Calculated properties

[DD-RSH-CAM] monoclinic As2Se3 [P21/c], Na(As) defect, site 4e (3 × Se, mean bond length 2.42 Å): Na–Se nearest-neighbour bond length for charge +2 = 2.86 Å, displacement of Na from the lattice site in charge state +2 = 1.51 Å, Na–Se nearest-neighbour bond length for charge 0 = 2.98 Å, displacement of Na from the lattice site in charge state 0 = 1.22 Å, Na–Se nearest-neighbour bond length for charge -2 = 2.84 Å, displacement of Na from the lattice site in charge state -2 = 0.49 Å